Simulation summary

compound, space group, case, method, result
Mg8MoCd7GaSn15As32, P1, -, r2SCAN+rVV10, calculated density 5.05 g/cm³; signed distance to the hull of all other phases (positive above) 42 meV/atom; E_coh per atom 3.12 eV/atom
NiSn, P213, spin-unpolarized, r2SCAN, calculated density 9.17 g/cm³; E_coh per atom 3.91 eV/atom; DOS at E_F 0.31 per eV per atom
RbCuSe, Pnma, -, r2SCAN+rVV10, calculated density 3.97 g/cm³; signed distance to the hull of all other phases (positive above) -2 meV/atom; E_coh per atom 3.34 eV/atom
MgBe4Se2S3, C2, -, r2SCAN+rVV10, calculated density 3.10 g/cm³; signed distance to the hull of all other phases (positive above) 68 meV/atom; E_coh per atom 4.36 eV/atom